{"formula": "Ru1 Si1", "sg": "Pm-3m, cubic", "case": "uniaxial strain εzz, z ⊥ (111), εxx = εyy = εxy = 0", "xc": "r²SCAN", "remark": "past the first instability in r2SCAN", "volume change at 27% tensile strain [%]": 27.0, "volume change at 30% tensile strain [%]": 30.0, "volume change at 33% tensile strain [%]": 33.0, "volume change at 36% tensile strain [%]": 36.0, "volume change at 39% tensile strain [%]": 39.0, "volume change at 42% tensile strain [%]": 42.0}
{"formula": "Al1 Mo3", "sg": "Pm-3n, cubic", "case": "Cr3Si-type phase, under pure shear stress on (001) along [010]", "xc": "r²SCAN", "shear-induced dilatation at 21% shear strain [%]": 1.8, "shear-induced dilatation at 24.5% shear strain [%]": 2.5, "shear-induced dilatation at 28% shear strain [%]": 3.3, "shear-induced dilatation at 31.5% shear strain [%]": 4.0, "shear-induced dilatation at 35% shear strain [%]": 4.9, "shear-induced dilatation at 38.5% shear strain [%]": 5.9}